First-principles data

1. CaNi2Pd2Al6 (No. 38): PET-OMat-S (machine-learned potential) compression modulus 108 GPa
2. Pd20AgAu3 (No. 139), +2.4% strain applied along the [110] axis: EAM (force field) strain-induced change in total energy 1.930 meV per atom, uniaxial normal stress (compression negative) 1.721 GPa
3. Co2Pt3Ni2 (No. 107): SOGGA (remark: doubtful: it includes the strain energy of another functional's geometry) E_form 0.0 eV per atom
4. chalcopyrite cadmium tin phosphide (No. 122), shear strain of +3.6% between the [110] and [001] directions: LDA (remark: doubtful: the gap is so narrow that the bands may be inverted) electron effective mass 0.03 m_e [measured: unstrained CdSnP2 (I-42d): electron mass 0.035 m_e (density-of-states)]
5. CsAg2CdF5 (No. 71): r2SCAN energy at which optical absorption first reaches 10 per micrometre 4.797 eV, optical reflectance for 589 nm light 6.828 %, refractive index n (λ = 589 nm) 1.708, imaginary refractive index (589 nm) 0.004, refractive index n (λ = 193 nm) 1.788, imaginary refractive index (193 nm) 0.391
6. V3SnO8 (No. 3), (100) plane strained biaxially by +0.75%: HSE06 net spin moment 0.2 μ_B/atom
7. Ba2PdIn7 (No. 115): r2SCAN density 6.852 g/cc, mean nearest-neighbour distance 3.050 Å, a-axis lattice constant 4.913 Å, lattice constant c 11.89 Å, mean Pd-site bond distance (CN = 4) 2.826 Å
8. ZrSiC2 (No. 156), (0001) plane strained biaxially by +1%: PBEsol strain-induced change in total energy 2.276 meV per atom, mean in-plane normal stress in the tension-positive convention 2.999 GPa